r²SCAN run on FeRh2Al in P4/mmm, no. 123, spins parallel finished: total magnetic moment per atom = 1.13 μB per atom
GGA-PBEsol run on MnPt2Al in Cmmm, no. 65 (remark: not the ground state) finished: total magnetic moment per atom = 1.02 μB per atom
HSE run on RuCo2NiRhAl5 in Amm2, no. 38 finished: total magnetic moment per atom = 0.12 μB per atom
HSE run on Co5Al3 in P3m1, no. 156, on the lattice of Cu5Al3 finished: total magnetic moment per atom = 1.19 μB per atom
MS-B86bl run on CoRuAs in F-43m (remark: doubtful) finished: total magnetic moment per atom = 0.00 μB per atom
LDA+U run on Na2FeGeS4 in C2, no. 5, spins parallel finished: total magnetic moment per atom = 0.50 μB per atom
rVV10 run on USiS in P4/nmm finished: total magnetic moment per atom = 0.68 μB per atom
WC run on LuFe2 in Fd-3m, no. 227 finished: total magnetic moment per atom = 0.92 μB per atom [measured: saturation moment per atom = 0.99 μB (C15)]